Formula; Symmetry; Theory; ΔE_f [eV per atom]
Nb2WB6; R-3m; RPA@r2SCAN; -0.51